formula	symmetry	theory	result
La4Ga2O9	P21/c	r²SCAN	axial strain ε_a (%) at a volume strain of 1% 0.30; relative change in lattice constant b (%) for a volume expansion of 1% 0.25; % change in c per 1% change in cell volume 0.45
bismuth(V) fluoride	I4/m	r2SCAN+rVV10	axial strain ε_a (%) at a volume strain of 1% 0.46; % change in c per 1% change in cell volume 0.07
K2NiF4-type C2S	-	r²SCAN	axial strain ε_a (%) at a volume strain of 1% 0.36; % change in c per 1% change in cell volume 0.28
Mg2Si2As3P	C2	r²SCAN	axial strain ε_a (%) at a volume strain of 1% 0.44; relative change in lattice constant b (%) for a volume expansion of 1% 0.24; % change in c per 1% change in cell volume 0.26